Compound	Symmetry	Case	Functional	Remark	Result
HgInPSe (112̄0)	R3m	-	HSE06, as a correction to r²SCAN+rVV10	-	HSE06 depth of the valence band maximum below the vacuum level 5.56 eV; EA (HSE06, most stable surface) 4.83 eV
BeInAlTe₄ (100)	I4̄	against: ZnTe	HSE06, as a correction to r²SCAN+rVV10	-	HSE06 depth of the valence band maximum below the vacuum level 6.21 eV; EA (HSE06) 4.46 eV
ZrNbO₄F (100)	P222₁	-	HSE06, as a correction to r²SCAN+rVV10	-	HSE06 depth of the valence band maximum below the vacuum level 9.19 eV; EA (HSE06) 4.50 eV
BiS₂ (010)	C2/m	-	HSE06, as a correction to r²SCAN+rVV10	-	HSE06 depth of the valence band maximum below the vacuum level 5.52 eV; EA (HSE06) 3.91 eV
MgNb2O6	Pbcn	(010) surface	HSE06, as a correction to r²SCAN+rVV10	about 0.7 eV less on a face of like energy	HSE06 depth of the valence band maximum below the vacuum level 8.54 eV; EA (HSE06) 3.34 eV
TbZnPO (0001)	R3̄m	atoms: as cut	HSE06, as a correction to r²SCAN+rVV10	4f levels left out	HSE06 depth of the valence band maximum below the vacuum level 3.53 eV; EA (HSE06) 1.47 eV
SrAl₄O₇ (311̄)	C2/c	-	HSE06, as a correction to r²SCAN+rVV10	about 0.4 eV less on a face of like energy	HSE06 depth of the valence band maximum below the vacuum level 8.05 eV; EA (HSE06) 2.46 eV
K₄Hf₅O₁₂ (101̄1)	P3̄m1	-	HSE06, as a correction to r²SCAN+rVV10	about 0.7 eV more on a face of like energy	HSE06 depth of the valence band maximum below the vacuum level 5.84 eV; EA (HSE06, most stable surface) 1.12 eV